First-principles data

Formula & System & Functional & Effective coordination number of Hf & Mean bond length of Hf [Å] & Effective coordination number of O & Mean bond length of O [Å] \\
\hline
tetragonal-phase HfO$_2$ with space group P42/nmc & σ$_{ij}$ = 0 for all components & r2SCAN+rVV10 & 6.6 & 2.140 & 3.3 & 2.140 \\